Simulation summary

[DFT-HSE06] zirconium(II) iodide, S_I (site 1 of 2) in a sheet, 1 in 24 (remark: doubtful): electron affinity = 3.67 eV
[MS-B86bl] AgBaS2ScSe (110) surface (Cmcm, #63), 7.7 Å film: electron affinity = 2.21 eV
[DFT (LDA)] potassium trifluorostannate(II) (R-3, #148), (10-11) slab, 5.3 Å film: electron affinity = 1.56 eV
[DFT-r2SCAN] AsGa4NP2 (010) surface (Cm, #8), 7.4 Å film: electron affinity = 3.85 eV